Calculated properties

crystal & space group & system & method & remark & log10 of the equilibrium concentration of dissolved F in atoms per host atom at 100 °C & log10 of the equilibrium concentration of dissolved F in atoms per host atom at 400 °C & log10 of the equilibrium concentration of dissolved F in atoms per host atom at 800 °C \\
\hline
W & Pm-3n & F trapped at a vacancy, the lowest of the inequivalent W sites, vacancies in equilibrium, under 1 bar of F2, if no compound forms & r²SCAN & not checked against measurements & -36.7 & -21.9 & -15.0 \\